DFT results

r²SCAN+rVV10//rev-vdW-DF2 gives the reaction CH3CH2CH2* → CH3CH2CH* + H* on Mo(110) (remark: not checked against measurements) a reaction energy E_rxn, non-interacting separate adsorbates of -0.37 eV.